DFT results

- B4PAsSb2 [R3m, rhombohedral]: AM05 calculated largest Eg near the Fermi energy 0.496 eV, calculated E_gap (HOMO-LUMO) 0.496 eV
- Na2CdSiSe4 [I-42m, tetragonal], (001)-oriented surface, 9.9 Å film: DFT-PBEsol E_vac − E_VBM 5.54 eV
- WRh3 [C2/m, monoclinic], neutral Rh-site vacancy (site 2 of 3), 32-atom cell, Rh-rich: SOGGA (remark: doubtful: it includes the strain energy of another functional's geometry) E_f 3.36 eV
- Ge4Si5C3 [P3m1, trigonal]: DFT (LDA) density of states N(E) averaged over approximately EF ± 0.4 eV 0.171 states/eV per atom
- ordered Cd0.4Zn0.6Se [R3m, rhombohedral], (11-20)-oriented surface, 4.1 Å film: DFT-PBEsol surface energy γ 0.29 J/m^2
- RuPt4Cu2Al [P4/mmm, tetragonal], neutral Cu-site vacancy (next to 4 Al and 8 Pt), 32-atom cell: DFT-HSE06 density of states N(E) averaged over approximately EF ± 0.4 eV 0.535 states/eV per atom
- ordered In0.5Al0.5P0.125As0.875 [R3m, rhombohedral], neutral As-site vacancy (site 5 of 7), 48-atom cell: DFT-HSE06 calculated largest Eg near the Fermi energy 0.369 eV, calculated E_gap (HOMO-LUMO) 0.000 eV
- WH [P-3m1]: WC density of states N(E) averaged over approximately EF ± 0.4 eV 0.372 states/eV per atom
- Mg2NbIr [F-43m, cubic], (110)-oriented surface, 18.0 Å film: DFT-HSE06 (remark: doubtful) vacuum work function 4.01 eV
- CaCuSn [P-62m, hexagonal], (10-10)-oriented surface, 12.7 Å film: DFT-r2SCAN ⟨dNN⟩ 2.806 Å, separation of the film's two opposite outermost atomic planes 11.50 Å, smallest interatomic separation 2.685 Å
- RuCu3Al8 [Pm-3m, cubic], Pd substitutional on Cu, 1 in 6: rev-vdW-DF2 density of states N(E) averaged over approximately EF ± 0.4 eV 0.418 states/eV per atom
- BaSr2Te2S [C2/c, monoclinic]: DFT-HSE06 volume 36.2 Å³ per atom